First-principles data

formula; case; theory; remark; 0 K thermochemical threshold energy [eV]
gas-phase ion-pair formation e⁻ + RuCpH(CO)2 → RuH(CO)2⁺ + Cp⁻ + e⁻; -; B2GP-PLYP-D3(BJ)//ωB97X-D3(BJ); not checked against measurements; 10.58
the gas-phase ion-pair formation e⁻ + HNiPr2 → (CH3)2CHNHC(CH3)2⁺ + H⁻ + e⁻; parent molecule: diisopropylamine; B2GP-PLYP-D3(BJ)//ωB97X-D3(BJ); not checked against measurements; 7.97
gas-phase dissociative ionization e⁻ + Al(EtCp)Me → AlMe⁺ + EtCp + 2 e⁻; -; PBE0-D3(BJ)//ωB97X-D3(BJ); not checked against measurements; 9.73
ionizing electron–GaCl3(CO) collision producing GaCl3 + CO⁺ + 2e in the gas phase; -; ωB97M-V//ωB97X-D3(BJ); not checked against measurements; 14.50